## half-Heusler HoAuSn
DFT (r2SCAN) results
remark: signs depend on the cell's orientation
piezoelectric stress coefficient e14: 0.39 C/m2

## CuPt-ordered In2AsP (space group R3m)
r²SCAN + SOC results
remark: The undoped crystal's own electrons and holes change the coefficient by 10 μV/K or more up to 10¹⁸ per cm³ at 600 K and up to 10¹⁹ at 900 K, and the second set's often at heavier doping and lower temperature too. Those values, of which some even have their sign reversed, hang on the gap, and on giving electrons and holes the same relaxation time. r2SCAN usually makes a gap too narrow. HSE06 gives these bands a gap of 0.74 eV
conductivity-to-relaxation-time ratio (undoped, a direction, 300 K): 0.00012 ×10¹⁸ per Ω m s
conductivity-to-relaxation-time ratio (undoped, a direction, 600 K): 0.033 ×10¹⁸ per Ω m s
conductivity-to-relaxation-time ratio (undoped, a direction, 900 K): 0.26 ×10¹⁸ per Ω m s
σc/τ (undoped, 300 K): 0.00010 ×10¹⁸ per Ω m s
σc/τ (undoped, 600 K): 0.028 ×10¹⁸ per Ω m s
σc/τ (undoped, 900 K): 0.23 ×10¹⁸ per Ω m s